Formula; Method; Remark; log₁₀(compensating charge density/cm⁻³)
4H polytype of SiC containing 10^17.7 Al dopant atoms/cm³ after growth at 1600 °C with anion share 1; HSE06 defect energies in mass action; an upper limit; 12
germanium containing 10^20.2 gallium atoms per cm³ and grown at 875 °C; VASP (PBEsol); an upper limit; 12